{"formula": "6-atom bismuth nucleus on the clean TiC(100) surface", "case": "lowest-energy structure found, unreacted with the surface", "xc": "r2SCAN+rVV10", "remark": "this method missed its lab check; a larger cell may hold a lower, longer shape", "island binding energy per atom with respect to well-separated adatoms (> 0 if bound) [eV]": 0.52, "dissociation energy for loss of one atom as an isolated adatom [eV]": 0.37, "Eb = (E_slab + n E_atom − E_cluster/slab)/n [eV]": 2.79, "fragmentation energy, N → 4 + 2 atoms, both fragments adsorbed [eV]": -0.23, "fragmentation energy, N → 3 + 3 atoms, both fragments adsorbed [eV]": -0.09}
{"formula": "4H-SiC", "case": "P dopant on a Si site adjacent to a Cl dopant on a C site, 4H polytype, charge +2, Cs symmetry, local vibrational mode: the highest of 3, mostly of atoms other than the defect's P, in a phonon gap", "xc": "r2SCAN meta-GGA", "remark": "its lab check passed, but had no case like this", "ω_harm [cm^-1]": 702, "harmonic wavenumber for ¹²C → ¹³C isotopic substitution at a site 1.80 Å from the P atom of the defect [cm^-1]": 683}
{"formula": "the reaction Mo(C6H6)* → Mo* + C6H6* on Mo(321) precovered with 16.2 O per nm²", "case": "1.11 nm² cell", "xc": "harmonic transition-state theory on optB88-vdW//rev-vdW-DF2", "remark": "the same calculation in rev-vdW-DF2 missed its lab check on clean surfaces' barriers; an adsorbed state may be short-lived; the surface itself rearranges; the layer rearranges into a higher form than its reference, and a lower one may exist; a lower path may have been missed; only an estimate, as no saddle converged", "log10 of the rate constant of the forward reaction in s⁻¹ at 200 °C": -5.2, "log10 of the rate constant of the forward reaction in s⁻¹ at 300 °C": -1.8, "log10 of the rate constant of the forward reaction in s⁻¹ at 400 °C": 0.4}
{"formula": "a (001) superlattice of anatase TiO2 and ZrO2", "case": "2 and 1 cation planes in turn, stress-free, space group C2/c, the ideal anatase cell's axes a ≤ b", "xc": "DFT-LDA", "remark": "not checked against measurements; one mode may be slightly unstable", "a [Å]": 3.828, "b lattice parameter [Å]": 3.828, "unit cell parameter c [Å]": 9.834, "V per formula unit [Å³]": 36.03, "largest cell-angle deviation Δθ_max from 90° [deg]": 0.2}
{"formula": "indium nitride InN", "case": "Li in an interstitial position", "xc": "DD-RSH-CAM + a hydrogenic model with r2SCAN's band mass", "remark": "an unsure finite-size correction; a lower state may be missing; this method missed its lab check", "(+/0) level relative to the valence band maximum [eV]": 0.68, "(+/0) level's depth below the conduction band minimum [eV]": 0.00}
{"formula": "gaseous Si(O)HMe", "case": "name: hydrido(methyl)oxosilicon", "xc": "binary-encounter-Bethe (BEB) theory on G0W0 levels//ωB97X-D3(BJ)", "remark": "not checked against measurements", "electron-impact ionization rate constant (Maxwellian EEDF, Te = 2 eV) [m³/s]": 1.4e-16, "electron-impact ionization rate constant (Maxwellian EEDF, Te = 3 eV) [m³/s]": 1.3e-15, "electron-impact ionization rate constant (Maxwellian EEDF, Te = 5 eV) [m³/s]": 9.7e-15, "electron-impact ionization rate constant (Maxwellian EEDF, Te = 10 eV) [m³/s]": 5.4e-14}
{"formula": "the reaction O2* → 2 O* on Rh(111) precovered with 9.9 CO per nm²", "case": "1.01 nm² cell", "xc": "harmonic transition-state theory on r2SCAN+rVV10//rev-vdW-DF2", "remark": "the same calculation in rev-vdW-DF2 missed its lab check on clean surfaces' barriers; any barrier to entering the layer is left out; the slab's lower magnetic state isn't used", "log10 γ (reaction probability per gas-phase collision with the surface, no blocking by the layer, 300 °C)": 0.0}
{"formula": "fcc iridium (111) junction containing 3.5 hydrogen atoms per square nanometre at the interface", "case": "bottom-up layer sequence, 0° between close-packed rows, leads aligned with one another", "xc": "r2SCAN meta-GGA", "remark": "an idealized interface", "Bader charge per area on the H (positive = electron loss) [e/nm²]": -0.3}